La4 O4 Se4 Ti1 in C2/m by r2SCAN meta-GGA -> main component Vzz of the EFG tensor at Ti -14.2 ×10²¹ V/m², EFG asymmetry (Ti) 0.00, abs(CQ) for Ti 84.6 MHz, highest zero-field quadrupole resonance frequency of the Ti nuclei 18.1 MHz
Co1 Ga1 Sr1 Zn2 in P4/mmm by r2SCAN meta-GGA -> unscreened intraband plasma energy 2.39 eV, unscreened plasma energy (minimum over polarisation directions) 2.31 eV, lowest plasmon energy 12.68 eV, solar absorptance of an opaque sample 53 %, luminous transmittance of a 10 nm thick film 21 %, spectral width of the hyperbolic regime 0.00 eV
V6NiPt in Pm-3 by r2SCAN meta-GGA -> Fermi-level density of states 1.08 per eV per atom
Br8 Co2 Na1 Rb3 in P3̄m1 by r²SCAN+U+rVV10 -> average Bader volume per Rb atom 31.1 Å^3, average Bader volume per Na atom 8.9 Å^3, average Bader volume per Co atom 13.7 Å^3, average Bader volume per Br atom 42.7 Å^3
Au1 Zn2 in Pnma by r2SCAN meta-GGA -> unscreened intraband plasma energy 7.78 eV, unscreened plasma energy (minimum over polarisation directions) 6.79 eV, lowest plasmon energy 12.34 eV, plasmonic FOM (−Re ε/Im ε) at 633 nm 0.90, solar absorptance of an opaque sample 23 %, luminous transmittance of a 10 nm thick film 27 %
Tl3OF in P21/m by r²SCAN+rVV10 shifted to the HSE06 gap -> calculated onset–gap separation (E_onset − E_gap) 0.37 eV, direct absorption onset at α = 10 μm⁻¹ 2.00 eV, α_direct at λ = 589 nm 13 per μm, ideal solar cell efficiency for a 0.5 μm thick absorber with direct absorption only 21.9 %
BaPr2In2O7 in P42/mnm by r2SCAN meta-GGA -> average Bader volume per Ba atom 23.6 Å^3, average Bader volume per Pr atom 17.7 Å^3, average Bader volume per In atom 11.2 Å^3, average Bader volume per O atom 14.3 Å^3
Cd1 Na2 S1 Te1 in P3m1 by r²SCAN+rVV10 -> electron DOS effective mass 0.17 mₑ, CB effective density of states at room temperature 1.7e+18 per cm³, energy distance from the lowest conduction band to the next 1.67 eV, hole effective mass mh* 1.2 mₑ, hole density-of-states effective mass 2.0 mₑ, NV (300 K) 6.9e+19 per cm³
Ag2 Cl8 Pb1 Pu1 in P1̄ by r²SCAN+rVV10 -> effective hole mass 2° away from the [110] direction 0.57 mₑ, hole effective mass along [001] 11 mₑ, effective hole mass 4° away from the [11̄0] direction 16 mₑ
Li2MnSnS4 in Pc by r2SCAN meta-GGA -> mean Mn spin magnetic moment including the spin polarization it induces 5 Bohr magnetons
Nb2AuSn in P4/mmm by r2SCAN meta-GGA -> heat of formation -0.18 eV atom⁻¹
Fe1 Ga2 Pd8 in C2/m by r2SCAN meta-GGA -> net magnetization 0.36 Bohr magnetons per atom